Calculated properties

r²SCAN run on ordered LaZnIn₀.₂₅Ga₀.₇₅ (Pm, no. 6) finished: ΔE_f = -0.59 eV per atom